Crystal & Symmetry & System & Theory & Remark & Result \\
\hline
cubic Sr6AlFeO2 & Fm-3m & -1.5% uniaxial strain along [111] & PBEsol & - & softest optical mode frequency at q = 0 (negative if unstable) -37.29 cm-1 \\
cubic KRbHgTe & F-43m & - & PBEsol & - & low-frequency dielectric constant 14.5 \\
tetragonal BaNi2Sn2O7 & I4/mmm & - & PBEsol & not the ground state & elastic stiffness coefficient c13 90.90 GPa; elastic stiffness coefficient c33 256.3 GPa; elastic stiffness coefficient c44 66.33 GPa; maximum atom-resolved spin moment 1.505 μ_B; ν_H 0.287; polycrystalline P-wave velocity 6.114 km/s \\
WAgPtNi & I-4m2 & - & r2SCAN & - & computed band gap E_g 0.00 eV \\
cubic NaSrHgBi & F-43m & - & HSEsol & - & mean atomic volume 29.8 Å³ per atom \\
tetragonal RhNi2Co3 & P4/mmm & - & OFR2 & - & mean density of states in a window of roughly ±0.2 eV centred on E_F 1.174 states/eV per atom; near-E_F spin polarization -61.32 %; maximum atom-resolved spin moment 1.811 μ_B \\
tetragonal Mg3PtAu2 & P4/mmm & - & r2SCAN & - & E_form -0.70 eV per atom \\
Mg2TiNbO6 & R3 & - & HSE06 & - & magnetization M 0.10 μ_B/atom \\
tetragonal TiGeO4 & I-4m2 & - & PBEsol & - & v_t (polycrystal) 3.885 km/s; Debye temperature (elastic) 582.8 K \\
Al5As2Sb3 & I-4m2 & -1% biaxial strain in the (001) plane & MS0 & - & computed band gap E_g 1.32 eV \\
tetragonal MgAu5As & P4/mmm & - & PBEsol & - & E_form -0.15 eV per atom \\
orthorhombic TaW2Cr & Imm2 & - & r2SCAN & - & E_form 0.07 eV per atom \\
Ge2PtS6 & C2/m & - & OFR2 & - & electron band mass 0.56 mₑ \\
cubic Cu7Sn & Fm-3m & - & HSE06 & - & ν_H 0.330; polycrystalline P-wave velocity 4.501 km/s; v_t (polycrystal) 2.269 km/s; Debye temperature (elastic) 320.0 K \\
hexagonal BaZnCO3F2 & P6_3/m & - & r²SCAN+D4 & - & softest optical mode frequency at q = 0 (negative if unstable) 71.19 cm-1; mean electronic dielectric constant ε_∞ 2.798; n_avg (long-wavelength limit, mean over directions) 1.673; birefringence n_∥ − n_⊥ relative to the optic axis -0.105 \\
tetragonal ordered Cd0.2Mg0.8S0.8Se0.2 & I-4m2 & - & LDA & - & mean atomic volume 23.5 Å³ per atom \\